Computed values

compound, symmetry, system, method, remark, result
monoclinic Cd2Si2SbPAs2, C2, -, DFT-HSE06, doubtful: it includes the strain energy of another functional's geometry, E_form -0.15 eV per atom
rhombohedral CaNiF6, R-3, (11-20)-plane biaxial strain: +1.2%, DFT-HSE06, -, absorption edge at α = 10 μm⁻¹ 4.557 eV; 589 nm reflectivity 5.984 %; RI at 589 nm 1.648; extinction coefficient κ (λ = 589 nm) 0.000; RI at 193 nm 2.111; extinction coefficient κ (λ = 193 nm) 0.005
rhombohedral AgPSe2, R-3m, -, DFT-PBEsol, -, DOS within ~0.2 eV of E_F 0.249 states/eV per atom; mean magnitude of the group velocity on the Fermi surface 5.847 10⁵ m/s
rhombohedral Rb3K2LiSb2, R-3m, -, DFT-HSE06, -, "calculated direct gap E_g,dir 1.328 eV; hole effective mass m_h* harmonically averaged over directions 1.208 m_0"
InBr, Pm-3m, -, MS0, -, conduction-band effective mass 0.19 m_0
cubic Y2V2O7, Fd-3m, (111)-plane biaxial strain: +2.25%, SevenNet-0 (machine-learned potential), -, energy difference ΔE with respect to the unstrained lattice 7.344 meV/atom; average in-plane stress (tensile positive) 4.339 GPa
Ca2WSeO8, P2/c, +1.5% uniaxial strain along [100], DFT-PBEsol, -, conduction-band effective mass 1.06 m_0
orthorhombic MnCoPtNi, Pmmm, -, DFT-PBEsol, doubtful, magnetic moment 1.22 Bohr magnetons per atom
orthorhombic CrRh, Pmma, +5.4% shear deformation between [010] and [001], OFR2, -, DOS within ~0.2 eV of E_F 1.036 states/eV per atom; mean magnitude of the group velocity on the Fermi surface 3.381 10⁵ m/s; energy difference ΔE with respect to the unstrained lattice 12.93 meV/atom; shear stress 6.018 GPa
K2UO4, I4/mmm, -, revTPSS, doubtful, hole effective mass m_h* harmonically averaged over directions 5.037 m_0
orthorhombic In5AsSb4, Cmmm, -, DFT-r2SCAN, -, unit cell dimension a 5.692 angstrom; unit cell dimension b 23.90 angstrom; c-axis length 4.117 angstrom; ρ 6.736 g/cm³; mean NN distance 3.007 angstrom
Cs2H4AsPO8, C2, -, DFT-PBEsol, -, cell volume per atom 15.0 Å^3/atom
Ta7Co6 μ phase, -, -, DFT-r2SCAN, -, cell volume per atom 14.1 Å^3/atom
La2Mn2O5, Pbam, on the lattice of La2Cu2O5, DFT-PBEsol, -, magnetic moment 0.76 Bohr magnetons per atom
tetragonal Sm2BiO2, I4/mmm, -, MACE-MPA-0 (machine-learned potential), -, E_form -2.73 eV per atom
monoclinic Pd2NiSi4, C2/m, -1.6% [100] uniaxial strain, DFT-r2SCAN, -, longest Si bond length in the first coordination shell 2.507 angstrom; mean transverse normal strain 0.584 %